First-principles data

Task: estimate the N12 result for Bi_Te (site 4 of 4) in HgCd5S2Te4 in No. 156 (1 out of 12).
Answer: substitution energy E_sub 1.74 eV

Task: estimate the BEEF-vdW result for Ni substituting for Co in Heusler NbCo2Al in Fm-3m (1 in 16).
Answer: substitution energy E_sub 0.23 eV

Q: What does MS-B86bl give for As_S (next to 2 Mo and 1 V) in VMo2ZrS8 in No. 25 (1 out of 16) (remark: doubtful: it includes the strain energy of another functional's geometry)?
A: The substitution energy E_sub is 1.62 eV.

Q: What does DFT-PBEsol give for Sb_Ti in LiNbO3-type magnesium metatitanate (1 out of 8)?
A: The substitution energy E_sub is 6.02 eV.

Task: estimate the MACE-MPA-0 (machine-learned potential) result for Cl_Se (next to 3 Cu and 1 Ge) in orthorhombic copper germanium selenide in No. 44 (1 out of 15).
Answer: substitution energy E_sub -0.16 eV

Q: What does DFT-HSE06 give for S_Te (site 2 of 2) in ScRbTe2 in No. 160 (1 out of 14) (remark: doubtful: it includes the strain energy of another functional's geometry)?
A: The substitution energy E_sub is -0.60 eV.

Task: estimate the DFT-HSE06 result for Zr_W (next to 9 Al and 3 Cu) in Al8CuAgW2 in No. 149 (1 out of 6).
Answer: substitution energy E_sub -0.57 eV

Q: What does rVV10 give for Bi_Te (next to 3 Cd and 1 Mg) in Cd2Mg2STe3 in No. 1 (1 out of 12) (remark: doubtful: it includes the strain energy of another functional's geometry)?
A: The substitution energy E_sub is 1.96 eV.

Task: estimate the PET-OMat-S (machine-learned potential) result for Sb_Ge in La6SiGe2Se3 in No. 2 (1 out of 6).
Answer: substitution energy E_sub -0.98 eV

Task: estimate the rVV10 result for Si_Se (site 2 of 3) in zirconium triselenide in No. 11 (1 out of 24).
Answer: substitution energy E_sub 1.31 eV

Task: estimate the vdW-DF2 result for I substituting for Se (5-fold site) in Pd3Se4 in P-1 (1 in 20) (remark: doubtful: it includes the strain energy of another functional's geometry).
Answer: substitution energy E_sub 0.28 eV

Q: What does WC give for Zn_Al (site 1 of 2) in Al2Ga4N3P3 in No. 3 (1 out of 8) (remark: doubtful: it includes the strain energy of another functional's geometry)?
A: The substitution energy E_sub is 1.61 eV.

Q: What does DFT-r2SCAN give for Al_Zn (next to 4 Ir and 6 Zn) in Zn7Ir5Sr in No. 5 (1 out of 14)?
A: The substitution energy E_sub is -0.75 eV.

Task: estimate the DFT-r2SCAN result for a vanadium dopant on a Mo site (site 3 of 3) in Mo5WTa6 in No. 12 (1 out of 10).
Answer: substitution energy E_sub 0.45 eV

Q: What does DFT (LDA) give for Pd substituting for Rh in RhTeBr in P3m1 (1 in 9) (remark: doubtful: it includes the strain energy of another functional's geometry)?
A: The substitution energy E_sub is 0.40 eV.

Q: What does DFT-HSE06 give for Rh substituting for Sr (17-fold site) in β-Sr2SiO4 in P21/c (1 in 8)?
A: The substitution energy E_sub is 7.12 eV.

Task: estimate the r2SCAN+rVV10 result for Ag_Cu in Cu2LiSi in No. 225 (1 out of 16).
Answer: substitution energy E_sub 0.62 eV

Q: What does DFT-r2SCAN give for Mn substituting for Hf in HfSiO4 in I41/amd (1 in 6)?
A: The substitution energy E_sub is 9.44 eV.

Task: estimate the TM result for Mo_Zr (14-fold site) in Zr5Si3 in No. 69 (1 out of 20) (remark: doubtful: it includes the strain energy of another functional's geometry).
Answer: substitution energy E_sub 0.15 eV

Q: What does r2SCAN-L give for Au_Zn in ZnNiIrBa in No. 160 (1 out of 8) (remark: doubtful: it includes the strain energy of another functional's geometry)?
A: The substitution energy E_sub is 0.30 eV.

Q: What does optB88-vdW give for Al substituting for Ni in YbNiSb in F-43m (1 in 8) (remark: doubtful: it includes the strain energy of another functional's geometry)?
A: The substitution energy E_sub is 0.14 eV.

Task: estimate the DFT-r2SCAN result for Ca_Cr in α-Cr2Ti (1 out of 16).
Answer: substitution energy E_sub 5.32 eV

Task: estimate the r2SCAN+SOC result for Ti_Mo in molybdenum mononitride in No. 156 (1 out of 18) (remark: doubtful: it includes the strain energy of another functional's geometry).
Answer: substitution energy E_sub -3.59 eV

Task: estimate the DFT-PBEsol result for B substituting for C in Nb2C in Pnma (1 in 8).
Answer: substitution energy E_sub 0.92 eV